[r²SCAN] V6WSn intermetallic (space group No. 200), keeping the V6WGe lattice: mean nearest-neighbor separation = 2.387 angstrom, mean distance between the tin site and the 12 closest atoms = 2.699 angstrom
[r²SCAN] Ti3ReNi2 (space group P4/mmm), +3% uniaxial strain along [100], other dimensions held: mean nearest-neighbor separation = 2.637 angstrom, minimum first-shell coordination distance d_min of Ni = 2.608 angstrom, longest Ni–X distance (X = first-shell neighbor) = 3.183 angstrom
[HSE] sodium zinc chloride NaZnCl3 (space group No. 148), keeping the NaMnCl3 lattice: mean nearest-neighbor separation = 2.538 angstrom, mean distance between the zinc site and the 6 closest atoms = 2.514 angstrom
[r²SCAN] titanium cobalt germanide TiCo2Ge (space group No. 225), keeping the TiCo2Si lattice: mean nearest-neighbor separation = 2.474 angstrom, mean distance between the germanium site and the 8 closest atoms = 2.474 angstrom
[r²SCAN] Rb2TlSbO4 (space group No. 44), keeping the Rb2TlPO4 lattice: mean nearest-neighbor separation = 2.108 angstrom, mean distance between the antimony site and the 4 closest atoms = 1.865 angstrom
[GGA-PBEsol] potassium lanthanum selenide KLaSe2 (space group No. 166), keeping the KSmSe2 lattice: mean nearest-neighbor separation = 3.031 angstrom, mean distance between the lanthanum site and the 6 closest atoms = 2.961 angstrom
[r²SCAN] delafossite CuAlO2 (space group R-3m), +1.5% biaxial strain in the (10-10) plane, other dimensions held: mean nearest-neighbor separation = 1.900 angstrom, minimum first-shell coordination distance d_min of O = 1.897 angstrom, longest O–X distance (X = first-shell neighbor) = 1.925 angstrom
[r²SCAN] zinc nitride ZnN6 (space group No. 5), uniaxial [100] strain of +3%, laterally clamped: mean nearest-neighbor separation = 1.280 angstrom, minimum first-shell coordination distance d_min of N = 1.133 angstrom, longest N–X distance (X = first-shell neighbor) = 1.225 angstrom